Formula, Space group, Theory, Result
CuZn₂Ga, P6₃/mmc, SOGGA, formation energy -0.03 eV atom⁻¹
Si₃Ge₂Sn, I4̄m2, r²SCAN, unit-cell edge length a 4.017 angstrom; lattice parameter c 17.16 angstrom; calculated density 4.175 g/cc; avg. NN distance rNN 2.437 angstrom; minimum first-shell coordination distance d_min of Ge 2.419 angstrom; longest center-to-vertex distance in the Ge coordination polyhedron 2.589 angstrom
Sc3GaN4, Pmmm, HSE, theoretical lowest direct bandgap 1.595 eV
SiGe, Pmma, PET-OMAD-S (machine-learned potential), incompressibility 76 GPa